DFT results

transition-state theory on HSE06-D3(BJ)//r2SCAN+rVV10 gives the reaction [C4H9S]* + Ru(tmm)(CO)3 → [C4H9S]Ru(tmm)(CO)2* + CO (Ru(tmm)(CO)3 = tricarbonyl(trimethylenemethane)ruthenium) at a full inhibitor layer of butanethiol (bound by BuSH + F* → C4H9S* + HF; 4.2 per nm²) on amorphous HfO2 with 6.7 F per nm² (1.19 nm² cell, gas at 10 Pa) (remark: not checked against measurements; an unconfirmed saddle; one patch of a glass that a learned potential made; the slab has a lower form; with estimated vibrations) a log10(r_net / s⁻¹) per site at 150 °C, competing reactions neglected of -21.4, a log10(r_net / s⁻¹) per site at 250 °C, competing reactions neglected of -17.5 and a log10(r_net / s⁻¹) per site at 350 °C, competing reactions neglected of -14.8. RPBE//r2SCAN+rVV10 gives the reaction N-H* + Hf(NEtMe)4 → N-Hf(NEtMe)3* + HNEtMe (Hf(NEtMe)4 = tetrakis(ethylmethylamido)hafnium) on TiN(111) with NH adsorbed at full coverage in the would-be N positions of the next layer (1.47 nm² cell) (remark: not checked against measurements) a reaction energy including product desorption, relative to the separated reactants of 0.62 eV.